Simulation summary

Within vdW-DF2, an isolated sheet of BiGeScTe4 in R3m (1-layer-thick film) is found to have a mean electron effective mass of 0.74 electron masses. Within vdW-DF-C09, BaO3Sb in R-3 is found to have a mean electron effective mass of 0.26 electron masses. Within DFT (r2SCAN), As2Ga6PSb3 in C2 is found to have a mean electron effective mass of 0.04 electron masses. Pb4SSe2Te in C2/m was studied in DFT (r2SCAN) (remark: doubtful), where its mean electron effective mass equals 0.16 electron masses. Within HISS, Hg4Mg2MnTe8Zn in I-42m is found to have a mean electron effective mass of 0.10 electron masses. Within GAM, Ag3Zn6Ga2BO12 in I222 is found to have a mean electron effective mass of 0.22 electron masses. AsCuO2 in C2 was studied in DFT (PBEsol) (remark: doubtful: two programs disagree under PBEsol), where its mean electron effective mass equals 0.44 electron masses. Sr2HfTe4 in Pbam was studied in TASK, where its mean electron effective mass equals 0.53 electron masses. Within DFT (r2SCAN), B5PAs3Sb in R3m is found to have a mean electron effective mass of 0.31 electron masses. Within DFT (PBEsol), AlNaPo2 in I4/mcm is found to have a mean electron effective mass of 0.23 electron masses. Within rVV10, a sheet of CaOCl in C2/m (2 layers) (remark: doubtful) is found to have a mean electron effective mass of 0.86 electron masses. Within DFT (r2SCAN), La2LuO6Sc in P-6m2 is found to have a mean electron effective mass of 1.02 electron masses. Within DFT (r2SCAN), Ba2SrNb2O8 in R-3m is found to have a mean electron effective mass of 0.45 electron masses. Within hybrid DFT (HSE06), In4PAsSb2 in Amm2 (remark: doubtful: the gap is so narrow that the bands may be inverted) is found to have a mean electron effective mass of 0.02 electron masses. Cs3AlGa2Bi3H3 in R3 was studied in DFT (r2SCAN), where its mean electron effective mass equals 0.03 electron masses. Be3S3TeZn in R3m was studied in hybrid DFT (HSE06), where its mean electron effective mass equals 0.35 electron masses. Ag3Al2O6Sc in C2/m was studied in WC, where its mean electron effective mass equals 0.49 electron masses. Within DFT (PBEsol), MnNiS2O8 in P-3m1 (remark: doubtful) is found to have a mean electron effective mass of 4.28 electron masses. Within HSE06+D3, a sheet of HgSe in Pnma (1 layer) is found to have a mean electron effective mass of 0.33 electron masses. Within DFT (r2SCAN), Br2Cs2I4U in I4/mmm (remark: doubtful: the gap is so narrow that the bands may be inverted) is found to have a mean electron effective mass of 2.79 electron masses. Within WC, Cd6S5Te in C2 is found to have a mean electron effective mass of 0.10 electron masses. Within PBEsol+D3, an isolated sheet of SbSe3Si in R-3 (2-layer stack) is found to have a mean electron effective mass of 0.14 electron masses. Within DFT (r2SCAN), GaAlTe3 in Cc is found to have a mean electron effective mass of 0.24 electron masses. A sheet of W2S3Te in C2/m (1 layer) was studied in HSE06+D3(BJ), where its mean electron effective mass equals 0.39 electron masses.